compound  symmetry  system  functional  carbon adsorption energy calculated with the RPBE functional [eV]  CH3 adsorption energy using the revised PBE functional of Hammer, Hansen and Nørskov [eV]  DFT-RPBE adsorption energy of atomic carbon minus that of CH3 [eV]
LaPt3P  P4/nmm  (201)-oriented surface  RPBE  2.79  0.45  2.33
NpNi2BN  Cmcm  (010)-oriented surface  RPBE  3.72  1.25  2.47